DFT results

Task: estimate the DFT-r2SCAN result for the (20-1) surface of Hf2Ni7 in C2/m.
Answer: ΔE_H* (r2SCAN) -1.03 eV, ΔE_S* (r2SCAN) -3.40 eV and E_ads(H) − E_ads(S) (r2SCAN) 2.37 eV